orthorhombic Pt6CuAgZn [Fmm2] by r2SCAN+SOC => density of states within about 0.4 eV of the Fermi energy 0.762 states/eV per atom
tetragonal K3In2Br5(1 1 0) surface [I4/mmm], 13.0 Å thick film by HSE06 => CBM depth below vacuum 1.94 eV